MS0 predicts that neutral Hᵢ in MgZn₂O₃ (P3̄m1, No. 164) (supercell size: 48 atoms, reference: pure elements) (remark: doubtful: it includes the strain energy of another functional's geometry) has a formation energy of 2.46 eV.